Calculated properties

PET-OMat-S (machine-learned potential) gives Y2IrPd3 in R-3m an elastic constant C44 of 43.89 GPa, a Poisson's ratio (Hill average) of 0.337, a longitudinal speed of sound in a polycrystal of 4.384 km/s, a transverse speed of sound in a polycrystal of 2.172 km/s and an elastic Debye temperature of 273.5 K.
PET-OMat-S (machine-learned potential) gives Fe4Pt in I4/m a volume of 13 Å³/atom.